Simulation summary

crystal & symmetry & theory & result \\
\hline
F$_5$NVW & P4cc, no. 103 & r2SCAN+rVV10 & net moment 0.3 μB per atom \\
HfLiOsSb & F-43m, no. 216 & r²SCAN & net moment 0.0 μB per atom \\
Cs$_2$GaNiO$_4$ & I-4, no. 82 & r2SCAN+U & volume 18 Å³ per atom \\
Cs2ZnMn2Te4 & P42/nnm & r2SCAN+rVV10 & largest atomic moment 4.29 μB; magnetisation 0.00 T; lead of parallel spins over the best other order -89 meV per magnetic atom \\